Neutral indium on the antimony site (site 3 of 3) in ordered In₀.₇₅Al₀.₂₅As₀.₂₅Sb₀.₇₅ (P3m1) (32-atom cell, from the pure elements) was studied in DFT-r2SCAN, where its defect formation energy equals 1.48 eV.
Within DFT-HSE06, a neutral fluorine vacancy in LiRaFeF₆ (P312) (27-atom cell, from the pure elements) (remark: doubtful: it includes the strain energy of another functional's geometry) is found to have a defect formation energy of 4.22 eV.
Neutral interstitial hydrogen in InMnGaF₆ (P312) (27-atom cell, from the pure elements) was studied in DFT-PBEsol, where its defect formation energy equals 1.69 eV.
Within DFT-r2SCAN, a neutral sulfur vacancy (site 6 of 10) in V₃S₅ (P1) (32-atom cell, V-rich) (remark: doubtful) is found to have a defect formation energy of 0.57 eV.
A neutral Mg interstitial in MgAl4O7 (C2/c) (48-atom cell, from the pure elements) was studied in DFT-r2SCAN, where its defect formation energy equals 3.46 eV.
Within r2SCAN+D3(BJ), a neutral N vacancy (next to 3 In, 2 Sc and 1 Y) in YScIn2N4 (P2/m) (32-atom cell, from the pure elements) (remark: doubtful: it includes the strain energy of another functional's geometry) is found to have a defect formation energy of 3.10 eV.
Within DFT-HSE06, neutral interstitial lithium in InGa₅P₃As₃ (P3m1) (36-atom cell, from the pure elements) (remark: doubtful: it includes the strain energy of another functional's geometry) is found to have a defect formation energy of 0.72 eV.